Computed values

| crystal | case | theory | remark | reactive adsorption energy from the gas (negative if exothermic) [eV] |
|---|---|---|---|---|
| GaEt3 adsorbed on bare β-Si3N4(0001) | coverage 0.67 per nm², reacted: split into GaC2H5 (on N) and 2 × C2H5 (on Si), 2 Ga-C bonds opened | RPBE-D3//r2SCAN+rVV10 | not checked against measurements; the surface is metastable, as it has a lower form; other products may be lower | -4.84 |